Computed values

Ge2STe [Pm] / DFT-PBEsol / lowest optical phonon frequency at Γ (imaginary shown as negative) 58.76 cm^-1
bismuth chloride (BiCl3) [Pm-3m], +2% equibiaxial strain in (001) / DFT-PBEsol / lowest optical phonon frequency at Γ (imaginary shown as negative) -103.8 cm^-1
Ge5Si [Imm2], +1% equibiaxial strain in (001) / SevenNet-0 (machine-learned potential) / lowest optical phonon frequency at Γ (imaginary shown as negative) 68.98 cm^-1
Ti3Mo3Si5 [Cm] / PET-OMat-S (machine-learned potential) (remark: doubtful: it relaxed to a cell whose proportions differ from the given one's by over 8%) / lowest optical phonon frequency at Γ (imaginary shown as negative) -65.57 cm^-1
Ga3SbN4 [Cm] / GFN1-xTB (tight binding) / lowest optical phonon frequency at Γ (imaginary shown as negative) 46.77 cm^-1
BiSb3Se2Te4, sheet / PET-MAD-S 1.6 (machine-learned potential) / lowest optical phonon frequency at Γ (imaginary shown as negative) 37.31 cm^-1
CdHgS2 [P3m1] / r2SCAN+rVV10 / lowest optical phonon frequency at Γ (imaginary shown as negative) 27.34 cm^-1
hafnium monosilicide (HfSi) [Cmmm] / DFT-PBE / lowest optical phonon frequency at Γ (imaginary shown as negative) 87.54 cm^-1
WC-type niobium nitride, +2.25% equibiaxial strain in (0001) / DFT-PBEsol / lowest optical phonon frequency at Γ (imaginary shown as negative) 495.0 cm^-1
Si2GeSn [P3m1] / LDA+SOC / lowest optical phonon frequency at Γ (imaginary shown as negative) 51.26 cm^-1
Mg3Zn3SSe5 [P3m1] / PET-OMAD-S (machine-learned potential) / lowest optical phonon frequency at Γ (imaginary shown as negative) 26.14 cm^-1
NdInOS [P4/nmm] / MACE-MPA-0 (machine-learned potential) / lowest optical phonon frequency at Γ (imaginary shown as negative) -96.89 cm^-1
TiRuIrAl [P4mm], uniaxially strained by -1.5% along [001] / DFT-PBE / lowest optical phonon frequency at Γ (imaginary shown as negative) 140.5 cm^-1
Ge3C [P21/m] / GFN1-xTB (tight binding) / lowest optical phonon frequency at Γ (imaginary shown as negative) -711.1 cm^-1
Ba2ZrTiO6 [P4/mmm], (100)-plane biaxial strain: +1%, cell clamped out of plane / DFT-PBEsol / lowest optical phonon frequency at Γ (imaginary shown as negative) -310.0 cm^-1
Ba3Zr2HfO9 [P-3m1] / SevenNet-l3i5 (machine-learned potential) / lowest optical phonon frequency at Γ (imaginary shown as negative) 80.97 cm^-1
cubic lithium bismuthide [Fm-3m], under uniaxial strain of -2.25% in the [111] direction, other dimensions fixed / DFT-r2SCAN / lowest optical phonon frequency at Γ (imaginary shown as negative) 156.8 cm^-1
germanium carbide (GeC) [R-3m], using the SiC cell parameters / DFT-PBE / lowest optical phonon frequency at Γ (imaginary shown as negative) 129.5 cm^-1
TaNbC2 [P-6m2], -0.8% equibiaxial strain in (0001) / SevenNet-l3i5 (machine-learned potential) / lowest optical phonon frequency at Γ (imaginary shown as negative) 146.6 cm^-1
HfSnO4 [Cmmm], +1.6% equibiaxial strain in (010) / DFT-PBEsol / lowest optical phonon frequency at Γ (imaginary shown as negative) 111.0 cm^-1 / ε_∞ (isotropic average) 4.631
LaBiGa2O6 [P4/mmm] / SevenNet-0 (machine-learned potential) / lowest optical phonon frequency at Γ (imaginary shown as negative) -184.0 cm^-1
Cd2ZnS2Se [I-4m2] / Stillinger-Weber (force field) / lowest optical phonon frequency at Γ (imaginary shown as negative) 86.83 cm^-1
L12 Fe3Ga / WC / lowest optical phonon frequency at Γ (imaginary shown as negative) 187.8 cm^-1
InGaS2, sheet, isotropic in-plane strain of +0.5% / MACE-MPA-0 (machine-learned potential) / lowest optical phonon frequency at Γ (imaginary shown as negative) 58.67 cm^-1